GePbO2 (P4mm), pressurized to 3 GPa by PBEsol (remark: doubtful) -> computed smallest direct gap 1.556 eV
Ga7BP8 (Pm), at the lattice parameters of Ga7BAs8 by HSE06@PBE -> computed smallest direct gap 1.531 eV
rock-salt PbSe (Fm-3m), -1% [111] uniaxial strain by HSE06@PBE -> computed smallest direct gap 0.744 eV; vs expt.: unstrained PbSe (rocksalt, Fm-3m): smallest direct gap 0.29 eV (300 K, direct)
BiLiO3 (R-3c) by HSE06@PBE -> computed smallest direct gap 1.702 eV; vs expt.: BiLiO3 (Pccn): optical gap 1.7 eV (diffuse reflectance)
tetragonal InTlTe2 by LDA -> computed smallest direct gap 0.583 eV
WMoS3Se, sheet by HSE03 -> computed smallest direct gap 1.971 eV
ordered OsGe0.25Si0.75 (R3), (11-20) biaxial strain, ε = -3% by HSE06@PBE (remark: doubtful: the step to a band edge, which was taken from another method's bands, may not hold here) -> computed smallest direct gap 0.666 eV
ordered Sn0.5Si0.5O2 (Cmmm), under +6.75% shear between [100] and [010] by PBEsol -> computed smallest direct gap 2.154 eV
PbSi5C6 (P3m1) by PBE -> computed smallest direct gap 0.876 eV
Ge2SiN4 (Cc), pressurized to 8 GPa by PBEsol -> computed smallest direct gap 3.037 eV
cubic TiSrO3 (Pm-3m) by HSE06 -> computed smallest direct gap 3.601 eV; vs expt.: smallest direct gap 3.75 eV (cubic perovskite, Γ-Γ)
SiP, sheet, -2% biaxial strain in its plane by r2SCAN -> computed smallest direct gap 2.297 eV